DFT results

- ordered Co2Ge0.5Si0.5 (space group Pmn21): AM05 average DOS within approximately ±0.4 eV of the Fermi level 1.040 states/eV per atom, DOS spin polarization near E_F -10.09 %, maximum local spin moment 0.359 μB
- Ba2OI2 (space group Ibam), -2.25% biaxial strain in the (001) plane, other dimensions held: PBE mean nearest-neighbour distance 2.931 Å, distance from barium to the closest atom in its first coordination shell 2.530 Å, distance from barium to the furthest atom in its first coordination sphere 2.530 Å
- Al4P2BiSb (space group Pmm2), +2.4% uniaxial strain along [010], other dimensions held: PBE0 theoretical E_gap 1.4 eV
- Ce2NAs (space group P3m1): PBEsol maximum local spin moment 0.791 μB
- InNbS3, free-standing 2D crystal, +1.5% biaxial strain in its plane: LDA (remark: doubtful) average DOS within approximately ±0.2 eV of the Fermi level 0.377 states/eV per atom
- ordered In0.5Ga0.5As0.5Sb0.5 (space group Pmm2), +1.5% biaxial strain in the (010) plane, other dimensions held: SCAN E_strain 4.679 meV/atom, mean in-plane normal stress in the tension-positive convention 1.847 GPa
- SnSTe, free-standing 2D crystal: PBE average DOS within approximately ±0.2 eV of the Fermi level 0.414 states/eV per atom
- Ga2CS (space group P3m1), +1.2% biaxial strain in the (10-10) plane: PBEsol lowest optical phonon frequency at Γ (imaginary shown as negative) 97.49 cm^-1
- LaAlO3 (space group Imma), +1.2% biaxial strain in the (001) plane: r2SCAN (remark: doubtful) hole eff. mass (directional harmonic avg.) 1.694 m_e
- HfMoN2 (space group P-6m2), -2% biaxial strain in the (0001) plane: r2SCAN (remark: without LO-TO splitting) ω_max(Γ) 564 cm^-1
- CsGaRe2O6 (space group P4/mmm), -1% biaxial strain in the (001) plane: PBEsol unit-cell parameter a 5.869 Å, c lattice constant 3.807 Å, crystallographic density D_x 8.498 g/cm^3, mean nearest-neighbour distance 1.988 Å, distance from gallium to the closest atom in its first coordination shell 1.865 Å, distance from gallium to the furthest atom in its first coordination sphere 1.865 Å
- LaNdO3 (space group P3m1), +1.6% biaxial strain in the (0001) plane, other dimensions held: LDA mean nearest-neighbour distance 2.366 Å, distance from oxygen to the closest atom in its first coordination shell 2.281 Å, distance from oxygen to the furthest atom in its first coordination sphere 3.073 Å
- MgZn2S2Se (space group Imm2): PET-MAD-S 1.6 (machine-learned potential) lowest optical phonon frequency at Γ (imaginary shown as negative) 76.29 cm^-1
- orthorhombic SrSnO3 (space group Pnma): MACE-MPA-0+D3(BJ) (machine-learned potential) formation energy from the elements -2.5 eV atom⁻¹
- Cu2O (space group Pn-3m): rev-vdW-DF2 ν_H 0.470; vs expt.: Poisson's ratio 0.455 (Cu2O type, Hill average from single-crystal elastic constants, ultrasonic pulse)
- GaVC2 (space group P3m1), +4.5% uniaxial strain along [0001], other dimensions held: PBE theoretical E_gap 0.0 eV